compound & system & theory & remark & ⁶⁹Ga isotropic hyperfine coupling constant [MHz] & ⁶⁹Ga principal HFCC (smallest in magnitude) [MHz] & intermediate-magnitude principal value of the ⁶⁹Ga hyperfine tensor [MHz] & ⁶⁹Ga hyperfine principal value (largest in magnitude) [MHz] \\
\hline
reduced-density amorphous InGaZnO$_4$ (ρ = 5.24 g cm⁻³) & Ga atom (neighbours O at 1.86, 1.86, 1.91 and 1.92 Å; nearest metal Ga at 2.97 Å; 5.27 Å from the defect) at an O vacancy (charge +1; the missing O was bonded to 1 In and 2 Zn; nearest metals Zn at 1.7 Å, In at 2.2 Å, Zn at 2.3 Å, Zn at 3.7 Å and In at 4.0 Å) & HSE06 on r²SCAN geometries & not checked against measurements; a learned potential made the glass; this method's Ga and In couplings were 30 to 70% too small in two measured radicals; the isotropic part lacks core polarization; this form is never the stable one in HSE06 & 24.9 & 23.9 & 24.4 & 26.6 \\